Calculated properties

Rb₂MnU₃O₁₂ (R3̄m, rhombohedral) by r²SCAN+U -> electron density-of-states effective mass 6.3 m0, N_C (300 K) 4e+20 per cm³, gap to the next-higher conduction band in the same spin channel 0.02 eV, effective mass of holes 3.3 m0, hole density-of-states effective mass 7.5 m0, N_v at room temperature 5.2e+20 per cm³
Mg₂MnTe₃ (Cc, monoclinic) by r²SCAN+rVV10 -> effective mass of electrons 1.40 m0
CuAl2-type Ta₂Ni by r²SCAN -> ω_p 3.94 eV, Fermi velocity v_F (rms) 3.32 ×10⁵ m/s, ρ_0 × λ 11.1 ×10⁻¹⁶ Ω m², lowest Drude plasma frequency 3.69 eV, max. plasma freq. 4.41 eV, ρ × λ (best axis) 9.09 ×10⁻¹⁶ Ω m²
RbCrP₂O₇ (P2₁/c, monoclinic) by r²SCAN+U -> effective hole mass parallel to b 6.4 m0, hole effective mass at 3° from the a axis 10 m0, m_h at 3° to the (001) plane normal 12 m0